First-principles data

tetragonal Ga2Te3 [I41md], -1.5% (001) biaxial strain by optPBE-vdW -> atomic volume 35.8 Å³ per atom
monoclinic Lu6As2PSb3 [C2/m] by MACE-MPA-0 (machine-learned potential) -> lowest Γ-point phonon frequency excluding acoustic modes (imaginary reported as negative) 55.50 cm⁻¹
trigonal CaScCu2Pb2 [P-3m1], biaxially strained by +1.5% in the (0001) plane, cell otherwise fixed by r2SCAN+SOC (remark: doubtful) -> strain-induced change in total energy 5.215 meV per atom
CaLaRu2Sn2 [P4mm] by r2SCAN+SOC -> N(E) within ~0.2 eV of E_F 0.574 states/eV per atom